Calculated properties

monoclinic Ga2In3P2Sb3 (C2, #5), +0.8% (010) biaxial strain by MACE-MPA-0 (machine-learned potential) (remark: without LO-TO splitting) → maximum zone-center phonon frequency (no LO-TO splitting) 318 cm^-1
orthorhombic AlAs4BIn2 (Amm2, #38), +2.25% (001) biaxial strain by r2SCAN (remark: without LO-TO splitting) → maximum zone-center phonon frequency (no LO-TO splitting) 506 cm^-1
orthorhombic Al2Ga2InSb5 (Imm2, #44) by PBEsol (remark: without LO-TO splitting) → maximum zone-center phonon frequency (no LO-TO splitting) 309 cm^-1
tetragonal Ba2H2S (I4/mmm, #139) by PET-MAD-S 1.6 (machine-learned potential) (remark: without LO-TO splitting) → maximum zone-center phonon frequency (no LO-TO splitting) 902 cm^-1